Compound & Space group & Method & Result \\
\hline
CoGeF6 & R-3, #148 & r2SCAN+U & field gradient Vzz (Co) 8.86 ×10²¹ V/m²; field gradient's asymmetry (Co) 0.00; quadrupole coupling size (Co) 89.9 MHz; highest NQR line (Co) 19.3 MHz; field gradient Vzz (Ge) -0.35 ×10²¹ V/m²; field gradient's asymmetry (Ge) 0.00 \\
La2Pt6P & C2/m, #12 & r2SCAN meta-GGA & plasma frequency 3.30 eV; rms Fermi velocity 4.95 ×10⁵ m/s; resistivity times mean free path 23.8 ×10⁻¹⁶ Ω m²; lowest plasma frequency 2.82 eV; highest plasma frequency 3.83 eV; resistivity times mean free path along best axis 17.7 ×10⁻¹⁶ Ω m² \\
stannite-type copper manganese tin selenide & - & r2SCAN meta-GGA & mean spins with what they induce (Mn) 5 μB \\
Sr3Mn2CmO8 & Amm2, #38 & r2SCAN+U & volume 13.0 Å³/atom \\